Calculated properties

With r2SCAN, we obtain for Ni$_6$GaAs [P4/mmm] an average partial charge on nickel by Bader partitioning of -0.05 e, an average partial charge on gallium by Bader partitioning of 0.45 e and an average partial charge on arsenic by Bader partitioning of -0.12 e.

With r2SCAN, we obtain for KPtGe$_2$ [Cmcm] a DOS(E$_F$) of 0.34 per eV per atom.